{"formula": "interstitial Si near the interface of SiO2 on Si3N4", "case": "6.6 Å into the amorphous Si3N4 from interface 2, bonded to 4 N at charge +4, bonded to 1 H + 2 N + 1 Si at charge -2", "xc": "TASK", "remark": "one site in one model; includes a wider rearrangement of the stack; the defect moves or rebonds away from this site; not converged with the cell's size; its depth differs with its charge; the same calculation in HSE06 missed its lab check", "transition level above valence band of amorphous Si3N4 (0/-2) [eV]": 2.64}